DFT results

crystal	symmetry	method	shear modulus μ [GPa]	Young's modulus E [GPa]
hexagonal Os3Si2TaZr3	P-62m	DFT (r2SCAN)	98	255
trigonal O2Sc2Se	P-3m1	r2SCAN+rVV10	79	199
TiCr3Al2	P-3m1	DFT (r2SCAN)	70	172
tetragonal IrMn2Pd2Zn	P4/mmm	DFT (r2SCAN)	68	180
tetragonal B2MnMo2	P4/mbm	DFT (r2SCAN)	191	466
CrV2O6	P42/mnm	r2SCAN+U	107	277
monoclinic HgKNaSn	P2_1/m	r2SCAN+rVV10	11	27
tetragonal As4Ba3Cd2Mn4	I4/mmm	DFT (r2SCAN)	16	43
tetragonal Al8Mg15Ni7O15	P4/mmm	DFT (r2SCAN)	116	282
anti-Ruddlesden-Popper Ca4OP2	-	DFT (r2SCAN)	49	117
TiNb5C4	C2/m	DFT (r2SCAN)	115	296
SrBiCdFeO6	Pc	r2SCAN+U	70	181
Mg2FeH6	Fm-3m	DFT (r2SCAN)	67	159
NaRu3O8	P-3m1	DFT (r2SCAN)	30	75
cubic AlOs2Ta	Fm-3m	DFT (r2SCAN)	163	412
orthorhombic Cr5La5O14	Pmc2_1	r2SCAN+U	92	235